compound & symmetry & functional & remark & energy of formation [eV per atom] & measured \\
\hline
Na2ZnSnS4 & I-42m & PET-OMat-S (machine-learned potential) & - & -0.80 & - \\
Pb2SeTe & P4/nmm & LDA & - & -0.45 & - \\
Ga₃Al₂N₂P₃ & R3m & r2SCAN+D4 & doubtful: it includes the strain energy of another functional's geometry & -0.46 & - \\
BaCu2 & P6/mmm & PBEsol & - & 0.03 & - \\
Ga₄TeSe₂S & Cm & HSE06+D3(BJ) & - & -0.61 & - \\
Ge₂Sn₂S₃Se & R3m & PBEsol & - & -0.36 & - \\
MnInSi & Pmmm & r2SCAN & - & 0.16 & - \\
ZnCd₂S₃ & Cmc2₁ & PBEsol & - & -0.70 & - \\
Sn₂S₃ & R3̄m & r2SCAN+rVV10 & - & -0.52 & Sn2S3 (Pnma): formation enthalpy = -263.59 kJ/mol, or -0.54639 eV/atom (298 K) \\
Cd₃Zn₅S₆Se₂ & P3m1 & HSE06 & - & -0.82 & - \\
Sc3C & P63/mcm & MS-B86bl & doubtful: it includes the strain energy of another functional's geometry & -0.25 & - \\
BAl₄Sb₃As₂ & R3m & SevenNet-0 (machine-learned potential) & - & -0.01 & - \\